First-principles data

With r²SCAN+rVV10, we obtain for Ba₃Hg₂Sb₄ in No. 12 a width of the spectral range with hyperbolic behavior of 0.00 eV, a chroma √(a*² + b*²) of 1, a CIELAB L* of 73, a color coordinate a* of 0.00, a b* (yellowness/blueness) of 0.00 and a fraction of incident solar radiation absorbed by a flat surface of 59 %.

Calculations on KSbS₂ in No. 15 with r²SCAN yield a volume of 29.8 Å³ per atom.

With PBEsol, we obtain for Ba₃IrN₃ in No. 176 a charge-current spin polarization Pj (majority spin positive) of 0.0 % and a difference between the maximum and minimum plasma frequencies of 2.86 eV.

With HSE06, we obtain for SrTa₂Cl₁₂ in No. 122 a theoretical smallest direct gap of 4.06 eV and a theoretical band-gap energy (incl. SOC) of 3.96 eV.